First-principles data

1. tetragonal Ca4GaSb [P4/mmm, No. 123]: r²SCAN Ca–Ga nearest-neighbor distance 3.13 Å, Ca–Sb nearest-neighbor distance 3.27 Å